Calculated properties

ScZrCu4Ga2 (P-6m2), (11-20) surface, 4.2 Å film; PET-MAD-S 1.6 (machine-learned potential); surface energy σ 1.64 J m⁻²
CoPd3(11-20) (R-3m), thickness t = 8.1 Å; GAM; surface energy σ 1.39 J m⁻²
HfPdAs(10-10) (P-62m), thickness t = 17.2 Å; SevenNet-0 (machine-learned potential); surface energy σ 1.05 J m⁻²
Sr2ZnAl3(010) (Cm), thickness t = 11.7 Å; PBEsol; surface energy σ 0.94 J m⁻²
V5Al2(100) (C2/m), thickness t = 13.7 Å; LDA (remark: doubtful: it includes the strain energy of another functional's geometry); surface energy σ 2.62 J m⁻²
IrAl2 (P-62m), (10-10) surface, 12.3 Å film; r2SCAN+SOC (remark: doubtful: it includes the strain energy of another functional's geometry); surface energy σ 1.98 J m⁻²
BaAuGe2(100) (Cmcm), thickness t = 11.8 Å; PET-MAD-S 1.6 (machine-learned potential); surface energy σ 0.79 J m⁻²
B2CS(110) (I-42d), thickness t = 8.8 Å; HSE06; surface energy σ 1.76 J m⁻²
YAlN2(010) (Pna21), thickness t = 10.5 Å; optB88-vdW (remark: doubtful: it includes the strain energy of another functional's geometry); surface energy σ 1.66 J m⁻²
HgS(101) (P42/mnm), thickness t = 14.4 Å; HSE06 (remark: doubtful: it includes the strain energy of another functional's geometry); surface energy σ 0.06 J m⁻²
Rb5Cl4I(110) (I4/mmm), thickness t = 10.1 Å; r²SCAN; surface energy σ 0.10 J m⁻²
La3Au2Si4(001) (C2/m), thickness t = 8.3 Å; HSE12 (remark: doubtful: it includes the strain energy of another functional's geometry); surface energy σ 1.20 J m⁻²
SrIn2I4(100) (C2/m), thickness t = 12.2 Å; PET-MAD-S 1.6 (machine-learned potential); surface energy σ 0.05 J m⁻²
TlTaF6(11-20) (R-3m), thickness t = 11.6 Å; PBEsol; surface energy σ 0.06 J m⁻²
Sb5Se8 (F-43m), (001) surface, 5.8 Å film; r2SCAN+D4+SOC (remark: doubtful: it includes the strain energy of another functional's geometry); surface energy σ 0.17 J m⁻²
Mn3Ni(0001) (P63/mmc), thickness t = 3.9 Å; LDA (remark: doubtful: it includes the strain energy of another functional's geometry); surface energy σ 3.23 J m⁻²